DFT results

compound, system, theory, remark, result
Al_Hf substitutional defect in the Pt(111)/m-HfO2(010)/Pt(111) heterostructure, "in m-HfO2, 10.5 Å from the outermost atomic plane of the electrode at interface 2, coordinated by 7 O, 9.4×10¹³ cm⁻²", r2SCAN meta-GGA, one site in one model, "charge state q(E_F = E_F,electrode) -1 e; Bader electrons gained by the electrode from the defect -0.38; q_B(Al), the net Bader charge 2.60 e; minimum bond length at the Al atom (Al–O bond) 1.85 Å"
"O vacancy in a stack of monoclinic HfO2(010) sandwiched between W(110) electrodes, with an excess of 5.6 O per nm²", "in m-HfO2, 6.5 Å from the outermost atomic plane of the electrode at interface 1, coordinated by 3 Hf, 9.4×10¹³ cm⁻²", LAK, one site in one model; another charge is nearly as low, "charge state q(E_F = E_F,electrode) 0.00 e; Bader electrons gained by the electrode from the defect 0.01"
V_O in a TiN(001)/a-HfO2/TiN(001) stack, "in the a-HfO2 dielectric, 7.2 Å from the terminating plane of the electrode at interface 2, first shell of 3 Hf, density per area 8.6×10¹³ cm⁻²", r2SCAN meta-GGA, one site in one model; only metastable here; another charge is nearly as low, "charge state q(E_F = E_F,electrode) 1 e; Bader electrons gained by the electrode from the defect 0.46; shortest Hf···Hf distance across the vacancy site 3.24 Å"
interstitial O in a stack with an a-Al2O3 dielectric and Mo(110) top and bottom electrodes, "z = 8.8 Å from the electrode's outer plane, interface 1, within a-Al2O3, 8.9×10¹³ cm⁻²", HSE06 hybrid DFT, one site in one model; includes another atom's leaving its site, "charge state q(E_F = E_F,electrode) -2 e; Bader electrons gained by the electrode from the defect -0.75; minimum bond length at the O atom (O–Al bond) 1.73 Å; q_B(O), the net Bader charge -1.72 e"